Computed values

hydroxylated α-cristobalite SiO₂(101) (single silanols, 4.9 OH/nm²), band of the O-H stretch of OH bonded to Si (2 modes per cell) at the reacting site before the step Hf-O-H* + HfCl4 → Hf-O-HfCl3* + HCl (earlier: HfCl4 binds at O-H and loses Cl as HCl, then H2O replaces the grafted group's Cl with OH, releasing HCl (three times)), computational cell 1.6 nm² in area | r²SCAN+rVV10 | mean length of the stretching bonds 0.963 Å | Cartesian force constant between the bond's two atoms (along the bond) 49.2 eV/Å²